Simulation summary

| Compound | Symmetry | System | Theory | Remark | Arrhenius activation energy of the c-axis mass-transport diffusion coefficient of Ru (not the tracer coefficient) at 300 °C [eV] | Base-10 logarithm of the net-transport diffusion coefficient of ruthenium along [001], as distinct from its tracer value, in cm²/s at 100 °C | Base-10 logarithm of the net-transport diffusion coefficient of ruthenium along [001], as distinct from its tracer value, in cm²/s at 300 °C | Base-10 logarithm of the net-transport diffusion coefficient of ruthenium along [001], as distinct from its tracer value, in cm²/s at 400 °C | Arrhenius pre-exponential term for net Ru transport diffusivity along [001], not tracer diffusivity [cm²/s] | Activation volume of the non-tracer, net-transport diffusivity of Ru in the [001] direction [atomic volumes] |
|---|---|---|---|---|---|---|---|---|---|---|
| Al3Ru2 | I4/mmm | stoichiometric crystal | r2SCAN + transition-state theory with r2SCAN vibrations | this method missed its lab check on diffusion in compounds; a lower path may exist; uses lower magnetic states in which it wasn't relaxed | 6.11 | -82.0 | -53.4 | -45.4 | 2 | 1.64 |